Computed values

Within HSE06 on r²SCAN geometries, an O atom (bonded to 4 In; 3.43 Å from the defect) at interstitial H (charge +1; as a hydroxyl; nearest metals Zn at 2.3 Å, In at 2.6 Å, In at 2.7 Å, In at 2.8 Å and In at 3.0 Å) in a-In-Zn-O (cation ratio In:Zn = 2:1) (remark: such values missed their lab check; a learned potential made the glass; the sign means little, as η is near 1) is found to have a quadrupole coupling C_Q of ¹⁷O of 1.12 MHz.

An O atom (bonded to 3 Ga; 3.56 Å from the defect) at interstitial H (charge -1; as H on metal; nearest metals Ga at 1.7 Å, Ga at 1.8 Å, Ga at 2.7 Å, Ga at 3.2 Å and Ga at 3.2 Å) in a-In-Ga-O (cation ratio In:Ga = 1:5) was studied in HSE06 on r²SCAN geometries (remark: such values missed their lab check; a learned potential made the glass; usually not the lowest form at this charge), where its quadrupole coupling C_Q of ¹⁷O equals 5.91 MHz.

An O atom (bonded to 1 Ga and 2 Zn at 1.84 to 1.93 Å) in amorphous Ga-Zn oxide (Ga:Zn = 1:5) (defect-free, quenched sample 4) was studied in DFT (r2SCAN) (remark: such values missed their lab check; a learned potential made the glass; the sign means little, as η is near 1), where its quadrupole coupling C_Q of ¹⁷O equals 2.44 MHz and its field-gradient asymmetry η equals 0.96.

Within DFT (r2SCAN), an O atom (bonded to 1 In, 1 Ga and 2 Zn; 2.93 Å from the defect) at an O vacancy with one H 4.0 Å away (charge -1; as H on metal; the missing O was bonded to 2 In and 2 Zn; the metals nearest to the vacant site are Ga at 1.6 Å, In at 1.6 Å, Zn at 2.1 Å, Ga at 3.2 Å and Zn at 3.4 Å) in In-Ga-Zn oxide (amorphous, 3:1:1 metal atomic ratio) (remark: such values missed their lab check; a learned potential made the glass; it may ionize in a larger cell; metals trap two of the electrons, and in HSE06 such forms are almost never as stable as charge +1; the sign means little, as η is near 1) is found to have a quadrupole coupling C_Q of ¹⁷O of 2.56 MHz and a field-gradient asymmetry η of 0.94.

An O atom (bonded to 2 In and 2 Ga at 1.95 to 2.30 Å) in In-Ga-Zn oxide (amorphous, 2:3:1 metal atomic ratio) (pristine, quenched model 8) was studied in HSE06 on r²SCAN geometries (remark: such values missed their lab check; a learned potential made the glass), where its quadrupole coupling C_Q of ¹⁷O equals 2.48 MHz.

Within DFT (r2SCAN), an O atom (bonded to 1 In and 2 Ga; 3.51 Å from the defect) at interstitial H (charge -1; as a hydroxyl; nearest metals Ga at 2.4 Å, Ga at 2.5 Å, Ga at 2.8 Å, In at 2.9 Å and In at 3.2 Å) in a-In-Ga-O (cation ratio In:Ga = 1:2) (remark: such values missed their lab check; a learned potential made the glass; metals trap two of the electrons, and in HSE06 such forms are almost never as stable as charge +1; includes a lasting rearrangement of the glass) is found to have a quadrupole coupling C_Q of ¹⁷O of 4.46 MHz and a field-gradient asymmetry η of 0.25.

An O atom (bonded to 2 Ga and 2 Zn at 1.83 to 2.25 Å) in a-Ga-Zn-O (cation ratio Ga:Zn = 2:1) (pristine, quenched model 7) was studied in DFT (r2SCAN) (remark: such values missed their lab check; a learned potential made the glass), where its quadrupole coupling C_Q of ¹⁷O equals 3.59 MHz and its field-gradient asymmetry η equals 0.71.

Within HSE06 on r²SCAN geometries, an O atom (bonded to 2 In and 1 Ga; to 2 In, 1 Ga and 1 Zn without the defect; 2.80 Å from the defect) at an O vacancy holding one H (charge +1; as H on metal; the missing O was bonded to 1 Ga and 3 Zn; nearest metals Zn at 2.0 Å, Zn at 2.2 Å, Ga at 2.3 Å, Zn at 2.7 Å and Zn at 3.3 Å) in In-Ga-Zn oxide (amorphous, 2:1:2 metal atomic ratio) (remark: such values missed their lab check; a learned potential made the glass) is found to have a quadrupole coupling C_Q of ¹⁷O of 2.49 MHz.

Within DFT (r2SCAN), an O atom (bonded to 1 Ga and 2 Zn; 2.81 Å from the defect) at interstitial H (charge -1; as a hydroxyl; nearest metals Zn at 2.4 Å, Zn at 2.4 Å, Zn at 2.5 Å, Zn at 2.6 Å and Ga at 2.7 Å) in a-Ga-Zn-O (cation ratio Ga:Zn = 1:1) (remark: such values missed their lab check; a learned potential made the glass; metals trap two of the electrons; includes a lasting rearrangement of the glass) is found to have a quadrupole coupling C_Q of ¹⁷O of 4.93 MHz and a field-gradient asymmetry η of 0.23.

An O atom (bonded to 2 In and 1 Zn; to 2 In, 1 Ga and 1 Zn without the defect; 2.49 Å from the defect) at an O vacancy (charge +2; the missing O was bonded to 1 In and 3 Zn; nearest metals Zn at 2.0 Å, Zn at 2.5 Å, In at 2.5 Å, Zn at 2.9 Å and Zn at 3.2 Å) in low-density non-crystalline InGaZnO4 (mass density 4.75 g/cm³) was studied in LAK on r²SCAN geometries (remark: such values missed their lab check; a learned potential made the glass), where its quadrupole coupling C_Q of ¹⁷O equals 4.99 MHz.

Within HSE06 on r²SCAN geometries, an O atom (bonded to 2 Ga and 1 Zn at 1.79 to 1.97 Å) in In-Ga-Zn oxide (amorphous, 1:4:1 metal atomic ratio) (pristine, quenched model 6) (remark: such values missed their lab check; a learned potential made the glass; the sign means little, as η is near 1) is found to have a quadrupole coupling C_Q of ¹⁷O of -4.01 MHz.

An O atom (bonded to 2 In and 1 Zn; to 2 In and 2 Zn without the defect; 2.73 Å from the defect) at an O vacancy holding one H (charge -1; as H on metal; the missing O was bonded to 4 In; nearest metals In at 1.7 Å, In at 2.4 Å, In at 2.4 Å, In at 2.8 Å and Zn at 3.4 Å) in a-In-Zn-O (cation ratio In:Zn = 5:1) was studied in LAK on r²SCAN geometries (remark: such values missed their lab check; a learned potential made the glass; metals trap two of the electrons, and in HSE06 such forms are almost never as stable as charge +1), where its quadrupole coupling C_Q of ¹⁷O equals 3.74 MHz.

Within DFT (r2SCAN), an O atom (bonded to 2 In and 2 Zn; 3.99 Å from the defect) at an O vacancy (charge 0; the missing O was bonded to 1 In and 3 Zn; nearest metals Zn at 1.7 Å, Zn at 1.9 Å, Zn at 2.0 Å, In at 2.6 Å and Zn at 3.1 Å) in a-In-Zn-O (cation ratio In:Zn = 1:5) (remark: such values missed their lab check; a learned potential made the glass; it may ionize in a larger cell) is found to have a quadrupole coupling C_Q of ¹⁷O of -2.62 MHz and a field-gradient asymmetry η of 0.52.

An O atom (bonded to 2 In and 2 Zn; to 3 In and 1 Zn without the defect; 2.25 Å from the defect) at an O vacancy holding one H (charge +1; as H on metal; the missing O was bonded to 1 In and 3 Zn; nearest metals Zn at 1.7 Å, Zn at 2.0 Å, Zn at 2.3 Å, In at 2.8 Å and In at 3.1 Å) in a-In-Zn-O (cation ratio In:Zn = 1:2) was studied in LAK on r²SCAN geometries (remark: such values missed their lab check; a learned potential made the glass; includes a lasting rearrangement of the glass; the sign means little, as η is near 1), where its quadrupole coupling C_Q of ¹⁷O equals -2.12 MHz.

Within LAK on r²SCAN geometries, an O atom (bonded to 2 In and 2 Zn; 3.52 Å from the defect) at an O vacancy (charge 0; the missing O was bonded to 1 In, 2 Ga and 1 Zn; nearest metals Ga at 1.8 Å, In at 1.8 Å, Zn at 2.5 Å, Ga at 2.5 Å and Ga at 3.5 Å) in In-Ga-Zn oxide (amorphous, 3:2:1 metal atomic ratio) (remark: such values missed their lab check; a learned potential made the glass) is found to have a quadrupole coupling C_Q of ¹⁷O of 2.78 MHz.

Within LAK on r²SCAN geometries, an O atom (bonded to 3 Ga; 2.61 Å from the defect) at an O vacancy holding one H (charge -1; as H on metal; the missing O was bonded to 3 Ga; nearest metals Ga at 1.9 Å, Ga at 2.0 Å, Ga at 2.5 Å, Ga at 2.9 Å and Zn at 3.0 Å) in amorphous Ga-Zn oxide (Ga:Zn = 5:1) (remark: such values missed their lab check; a learned potential made the glass; metals trap two of the electrons; includes a lasting rearrangement of the glass; the sign means little, as η is near 1) is found to have a quadrupole coupling C_Q of ¹⁷O of 3.84 MHz.

An O atom (bonded to 4 In; 3.99 Å from the defect) at interstitial H (charge +1; as a hydroxyl; nearest metals Zn at 2.4 Å, Ga at 2.5 Å, In at 2.7 Å, In at 2.7 Å and In at 3.0 Å) in In-Ga-Zn oxide (amorphous, 5:1:6 metal atomic ratio) was studied in HSE06 on r²SCAN geometries (remark: such values missed their lab check; a learned potential made the glass; includes a lasting rearrangement of the glass), where its quadrupole coupling C_Q of ¹⁷O equals 1.91 MHz.

An O atom (bonded to 3 Ga; 2.81 Å from the defect) at an O vacancy holding one H (charge -1; as H on metal; the missing O was bonded to 3 Ga; nearest metals Ga at 1.9 Å, Ga at 1.9 Å, Ga at 2.0 Å, Ga at 2.6 Å and Ga at 3.2 Å) in amorphous Ga2O3 was studied in LAK on r²SCAN geometries (remark: such values missed their lab check; a learned potential made the glass; metals trap two of the electrons), where its quadrupole coupling C_Q of ¹⁷O equals 4.89 MHz.

Within LAK on r²SCAN geometries, an O atom (bonded to 4 Zn; 3.09 Å from the defect) at an O vacancy (charge 0; the missing O was bonded to 1 Ga and 2 Zn; nearest metals Zn at 1.3 Å, Ga at 1.6 Å, Zn at 1.7 Å, Zn at 3.4 Å and Ga at 3.5 Å) in a-Ga-Zn-O (cation ratio Ga:Zn = 1:2) (remark: such values missed their lab check; a learned potential made the glass) is found to have a quadrupole coupling C_Q of ¹⁷O of 1.83 MHz.

Within DFT (r2SCAN), an O atom (bonded to 4 In; 3.01 Å from the defect) at an O vacancy holding two H (charge 0; as two H on metals; the missing O was bonded to 3 In; nearest metals In at 2.2 Å, In at 2.3 Å, In at 2.4 Å, In at 3.2 Å and In at 3.2 Å) in amorphous In2O3 (remark: such values missed their lab check; a learned potential made the glass) is found to have a quadrupole coupling C_Q of ¹⁷O of -2.29 MHz and a field-gradient asymmetry η of 0.76.

Within HSE06 on r²SCAN geometries, an O atom (bonded to 1 In and 2 Ga; to 1 In and 3 Ga without the defect; 3.75 Å from the defect) at an O vacancy holding two H (charge +2; as one H on metal and a hydroxyl; the missing O was bonded to 3 In and 1 Ga; nearest metals In at 2.0 Å, In at 2.2 Å, Ga at 2.4 Å, In at 2.8 Å and In at 3.8 Å) in a-In-Ga-O (cation ratio In:Ga = 1:1) (remark: such values missed their lab check; a learned potential made the glass) is found to have a quadrupole coupling C_Q of ¹⁷O of 4.66 MHz.

Within DFT (r2SCAN), an O atom (bonded to 3 In and 1 Ga; 3.90 Å from the defect) at an O vacancy (charge +2; the missing O was bonded to 2 In and 1 Ga; nearest metals Ga at 2.0 Å, In at 2.2 Å, In at 2.6 Å, In at 3.0 Å and Ga at 3.4 Å) in amorphous In-Ga oxide (In:Ga = 2:1) (remark: such values missed their lab check; a learned potential made the glass) is found to have a quadrupole coupling C_Q of ¹⁷O of -2.45 MHz and a field-gradient asymmetry η of 0.52.